crystal & case & theory & remark & Al 2p3/2 binding energy (referenced to the vacuum level of the adsorbate-free surface, calibrated to one measured line) [eV] \\
\hline
clean (1-102) face of Al2O3 in the alpha phase & surface Al atom (bonded to 5 O, and to Cl of the adsorbate; 0.1 Å below the adsorbate-free surface's top heavy atom) beside reacted HCl (split into Cl (on Al) and H (on O)), coverage 0.82 per nm² & PBEsol ΔSCF on r2SCAN+rVV10 geometries & its lab check passed, but had no case like this; its calibration, in a metal, may not carry over; other products may be lower & 79.03 \\